{"compound": "Cd4 Hg2 S4 Se1 Te1", "space_group": "P1, #1", "method": "rev-vdW-DF2", "remark": "doubtful: it includes the strain energy of another functional's geometry", "mixing energy relative to Cd2HgS2Te and Cd2HgS2Se in the Cm structure [meV/atom]": 1.947}